{"compound": "MgAlSb", "space_group": "P-3m1", "method": "r²SCAN+rVV10", "magnetic moment [μB per atom]": 0.0}
{"compound": "Ca3Ti2VN6", "space_group": "P21/m", "method": "DFT-r2SCAN", "magnetic moment [μB per atom]": 0.0}
{"compound": "CuSc3O6", "space_group": "C2/m", "method": "DFT-r2SCAN", "magnetic moment [μB per atom]": 0.0}
{"compound": "ZrV2O6", "space_group": "Pbca", "method": "r²SCAN+U", "magnetic moment [μB per atom]": 0.0}